Task: estimate the HSE06 result for AuSnSb (gold tin antimonide) (space group F-43m, No. 216) (remark: doubtful: it includes the strain energy of another functional's geometry).
Answer: energy per atom referenced to the P-43m structure -20.91 meV atom⁻¹